Simulation summary

hydroxylated α-cristobalite SiO2(101) (single silanols, 4.9 OH/nm²), reacted SiH2 (turned into H3OSi (with OH from the slab, on Si)), surface coverage 0.61 nm⁻²
functional: r²SCAN on r²SCAN+rVV10 geometries
remark: other products may be lower
change in the vacuum energy level from the adsorbate-free to the adsorbate-covered surface: -0.03 eV

pristine p(2×2)-reconstructed Si(100) with buckled dimers, reacted Ta(NMe2)5 (split into C6H18N3Ta (on Si) and 2 × C2H6N (on Si)), surface coverage 0.85 nm⁻²
functional: r²SCAN on r²SCAN+rVV10 geometries
remark: other products may be lower
change in the vacuum energy level from the adsorbate-free to the adsorbate-covered surface: -2.32 eV

OH-terminated amorphous HfO2 (6.7 OH nm⁻²), intact adsorbed EtCOOH, surface coverage 0.84 nm⁻²
functional: r²SCAN on r²SCAN+rVV10 geometries
remark: one small patch, and a learned potential made the glass
change in the vacuum energy level from the adsorbate-free to the adsorbate-covered surface: -0.17 eV

pristine surface of amorphous Al2O3, reacted HCl (split into Cl (on Al) and H (on O)), surface coverage 0.90 nm⁻²
functional: r²SCAN on r²SCAN+rVV10 geometries
remark: one small patch, and a learned potential made the glass; other products may be lower
change in the vacuum energy level from the adsorbate-free to the adsorbate-covered surface: 0.19 eV